Al6VY (Cmcm), Amm2-type order, 100% pairs of dissimilar atoms | r²SCAN (remark: doubtful: it includes the strain energy of another functional's geometry) | relative energy E_rel (reference: I4mm ordering): 64.89 meV atom⁻¹